Within r²SCAN, Ag3AlMg [P2_1/c] is found to have a states at the Fermi level per eV per atom of its element (Ag 4d) of 0.048 and a states at the Fermi level per eV per atom of its element (Al 3p) of 0.52.
Ni3O6Pd [R3] was studied in r²SCAN+U, where its nearest neighbours (Ni–O) equals 1.90 Å and its nearest neighbours (Pd–O) equals 1.99 Å.
BaFeO4 [Pnma] was studied in r²SCAN+U, where its nearest neighbours (Fe–O) equals 1.62 Å and its nearest neighbours (Ba–O) equals 2.76 Å.
Cs3PaSe4 [Cmmm] was studied in r²SCAN+rVV10 shifted to the HSE06 gap, where its refractive index at long wavelengths equals 2.17, its electronic permittivity equals 4.70, its refractive index at 589 nm equals 2.35, its birefringence at long wavelengths equals 0.190, its birefringence at 589 nm equals 0.267 and its onset of direct absorption at 1 per μm equals 2.48 eV.
FeCo3 [I4/mmm] was studied in r²SCAN, where its electrons per atom (filled shells, Fe 3d) equals 6.7, its band centre from the Fermi level (filled shells, Fe 3d) equals -2.90 eV, its electrons per atom (filled shells, Co 3d) equals 7.8 and its band centre from the Fermi level (filled shells, Co 3d) equals -2.74 eV.
Within r²SCAN, In4PtY [Cmcm] is found to have an absorption of a small sphere in water (400 to 700 nm) of 12 μm²/μm³ and an absorption of a small sphere in water (700 to 1350 nm) of 4.0 μm²/μm³.
Within r²SCAN, BaIr2Zn2 [I4/mmm] is found to have a states at the Fermi level of 0.20 per eV per atom.
Within r²SCAN, Hf2Sc4Zr [Immm] is found to have a plasma frequency of 2.61 eV, a rms Fermi velocity of 2.79 ×10⁵ m/s, a resistivity times mean free path of 21.5 ×10⁻¹⁶ Ω m², a lowest plasma frequency of 1.65 eV, a highest plasma frequency of 3.46 eV and a resistivity times mean free path along best axis of 13.3 ×10⁻¹⁶ Ω m².